Simulation summary

Task: estimate the a learned potential (on structures that it relaxed and DFT didn't) result for lithium fluoride (LiF) [Fm-3m] (ion: Li, by: vacancy, directions: 1).
Answer: Li vacancy migration barrier along the lowest-energy path (machine-learning potential) 0.69 eV